## non-crystalline In–Ga–Zn oxide with [In]:[Ga]:[Zn] = 1:3:2, O atom (neighbours Ga at 1.83 Å (which has 4 O), Ga at 1.87 Å (5 O), Ga at 1.96 Å (5 O)), pristine, quenched model 1
DFT-r2SCAN results
remark: not checked against measurements; a learned potential made the glass
initial-state chemical shift of the O 1s binding energy from its mean in the defect-free film: -0.33 eV

## non-crystalline In–Ga–Zn oxide with [In]:[Ga]:[Zn] = 2:1:1, O atom (bonded to 3 In and 1 Ga; to 2 In, 1 Ga and 1 Zn without the defect; 3.77 Å from the defect) at an O vacancy holding two H (charge +2; as one H on metal and a hydroxyl; the missing O was bonded to 1 In, 1 Ga and 1 Zn; nearest metals Ga at 1.8 Å, Zn at 2.1 Å, In at 2.1 Å, Ga at 3.0 Å and Zn at 3.6 Å)
DFT-r2SCAN results
remark: not checked against measurements; a learned potential made the glass; includes a lasting rearrangement of the glass; without the cell's charged background, about 0.2 eV higher per unit of positive charge; with the core hole its sign may differ
initial-state chemical shift of the O 1s binding energy from its mean in the defect-free film: 0.11 eV
initial-state ΔBE(O 1s) vs. the same atom without the defect: -0.18 eV

## amorphous InGaZnO4 of low density (5.24 g/cm³), O atom (neighbours Zn at 1.88 Å (which has 4 O), Zn at 1.93 Å (4 O), In at 2.01 Å (5 O); 2.99 Å from the defect) at an O vacancy holding one H (charge +1; as H on metal; the missing O was bonded to 2 In and 2 Zn; nearest metals In at 2.2 Å, Zn at 2.3 Å, Zn at 3.2 Å, In at 3.3 Å and Ga at 3.5 Å)
DFT-r2SCAN results
remark: not checked against measurements; a learned potential made the glass; includes a lasting rearrangement of the glass; without the cell's charged background, about 0.2 eV higher per unit of positive charge; with the core hole its sign may differ
initial-state chemical shift of the O 1s binding energy from its mean in the defect-free film: -0.55 eV
initial-state ΔBE(O 1s) vs. the same atom without the defect: -0.88 eV

## SiO2 on Si(001), model's only O atom bonded to one H and one Si in the amorphous SiO2 in a stack
PBEsol on HSE06 geometries results
remark: atoms' shifts narrowly missed their lab check; one small model of the interface
initial-state O 1s binding energy minus the mean value inside amorphous SiO2: -0.42 eV